First-principles data

compound, symmetry, case, method, remark, result
cubic diamond (C), -, "pair made of a single vacancy and arsenic at a substitutional site, charge 0, spin 1/2, about C2h symmetry, nucleus: C with 4 C at 1.54 to 1.56 Å, 1.54 Å from the atom with the most spin, mean of 4 alike", PBEsol on HSE06 geometries, -, carbon-13 contact hyperfine coupling -3.86 MHz; anisotropic ¹³C HFC A_aniso (A∥ = A_iso + 2A_aniso) 0.74 MHz; ∫(ρ↑ − ρ↓) dV over the atom's Voronoi cell 0.003 electrons
4H-SiC, P63mc, "interstitial W, 4H polytype, charge +1, spin 1/2, about C3v symmetry, nucleus: C with 4 Si at 1.82 to 2.05 Å and 1 W at 2.19 Å, 2.19 Å from the atom with the most spin, mean of 3 alike", r2SCAN on HSE06 geometries, in a test radical the isotropic part was over 25% off the all-electron value, carbon-13 contact hyperfine coupling 5.16 MHz; anisotropic ¹³C HFC A_aniso (A∥ = A_iso + 2A_aniso) 5.60 MHz
beta-Ga₂O₃, #12, "pair made of a fluorine substitutional on oxygen and a carbon substitutional on oxygen, charge 0, spin 1/2, on the O site with 3 Ga at a mean 1.91 Å and the O site with 3 Ga at a mean 1.87 Å, about C1 symmetry, nucleus: C with 3 Ga at 1.87 to 1.89 Å, part of the defect and with the most spin", DD-PBE0 on HSE06 geometries, this charge is never the stable one, carbon-13 contact hyperfine coupling 80.3 MHz; anisotropic ¹³C HFC A_aniso (A∥ = A_iso + 2A_aniso) 70.5 MHz; ∫(ρ↑ − ρ↓) dV over the atom's Voronoi cell 0.816 electrons
wurtzite AlN, P63mc, "C on N's site next to a vacancy of N, charge +1, spin 1/2, about Cs symmetry, nucleus: C with 4 Al at 1.85 to 1.99 Å, part of the defect, 4.44 Å from the atom with the most spin", DD-PBE0 on HSE06 geometries, -, carbon-13 contact hyperfine coupling 19.0 MHz; anisotropic ¹³C HFC A_aniso (A∥ = A_iso + 2A_aniso) 11.4 MHz; ∫(ρ↑ − ρ↓) dV over the atom's Voronoi cell 0.117 electrons
c-Si, -, "carbon interstitial, charge +1, spin 1/2, about C2v symmetry, nucleus: C with 3 Si at 1.77 to 1.85 Å, part of the defect and with the most spin", DD-PBE0 on HSE06 geometries, -, carbon-13 contact hyperfine coupling 42.4 MHz; anisotropic ¹³C HFC A_aniso (A∥ = A_iso + 2A_aniso) 42.3 MHz; ∫(ρ↑ − ρ↓) dV over the atom's Voronoi cell 0.470 electrons
alpha-quartz SiO2, P3221, "C on Si's site next to a vacancy of O, charge -1, spin 1/2, about C1 symmetry, nucleus: C with 2 O at 1.35 to 1.38 Å and 1 Si at 1.87 Å, part of the defect and with the most spin", HSE06 hybrid DFT, -, carbon-13 contact hyperfine coupling 94.7 MHz; anisotropic ¹³C HFC A_aniso (A∥ = A_iso + 2A_aniso) 74.3 MHz; ∫(ρ↑ − ρ↓) dV over the atom's Voronoi cell 0.689 electrons; net s-electron spin within the atom's projector augmented-wave sphere 0.026 electrons; integrated p spin density inside the atomic PAW sphere 0.377 electrons
monoclinic HfO₂, #14, "pair made of a fluorine substitutional on oxygen and a carbon substitutional on oxygen, charge 0, spin 1/2, on the O site with 4 Hf at a mean 2.20 Å and the O site with 3 Hf at a mean 2.08 Å, about C1 symmetry, nucleus: C with 4 Hf at 2.18 to 2.24 Å, part of the defect and with the most spin", r2SCAN on HSE06 geometries, this charge is never the stable one; in a test radical the isotropic part was over 25% off the all-electron value, carbon-13 contact hyperfine coupling 70.7 MHz; anisotropic ¹³C HFC A_aniso (A∥ = A_iso + 2A_aniso) 59.1 MHz
β-Si₃N₄, -, "pair made of a carbon substitutional on nitrogen and a boron substitutional on silicon, charge -1, spin 1/2, on the N site with 3 Si at a mean 1.73 Å, about Cs symmetry, nucleus: C with 1 B at 1.64 Å and 2 Si at 1.82 Å, part of the defect and with the most spin", r2SCAN on HSE06 geometries, in a test radical the isotropic part was over 25% off the all-electron value, carbon-13 contact hyperfine coupling 118 MHz; anisotropic ¹³C HFC A_aniso (A∥ = A_iso + 2A_aniso) 68.1 MHz
monoclinic ZrO2, P21/c, "C on O's site next to a vacancy of O, charge -1, spin 1/2, on the O site with 4 Zr at a mean 2.21 Å and the O site with 3 Zr at a mean 2.09 Å, about C1 symmetry, nucleus: C with 4 Zr at 2.10 to 2.19 Å, part of the defect, 4.38 Å from the atom with the most spin", PBEsol on HSE06 geometries, -, carbon-13 contact hyperfine coupling -0.51 MHz; anisotropic ¹³C HFC A_aniso (A∥ = A_iso + 2A_aniso) 2.84 MHz; ∫(ρ↑ − ρ↓) dV over the atom's Voronoi cell 0.047 electrons